Simulation summary

InGaZnO4 with an amorphous structure, O atom (bonded to 1 In and 2 Ga; 2.93 Å from the defect) at interstitial H (charge -1; as a hydroxyl; nearest metals Zn at 2.6 Å, Zn at 2.7 Å, In at 2.7 Å, Ga at 3.1 Å and Ga at 3.3 Å)
functional: r²SCAN
remark: such values missed their lab check; a learned potential made the glass; metals trap two of the electrons, and in HSE06 such forms are almost never as stable as charge +1; includes a lasting rearrangement of the glass
nuclear quadrupole coupling constant C_Q of ¹⁷O: 3.38 MHz
electric-field-gradient (EFG) asymmetry η: 0.43